Calculated properties

We ran HISS on the (11-20) surface of CaHgBr2 (R-3m) (8.3 Å film) and found that its VBM depth below vacuum is 5.67 eV. When the (001) surface of B1 potassium bromide (t_film = 16.4 Å) is calculated with r²SCAN, the VBM depth below vacuum is 6.27 eV. As measured, KBr (Fm-3m) has an ionisation energy of 8.37 eV (photoelectric threshold).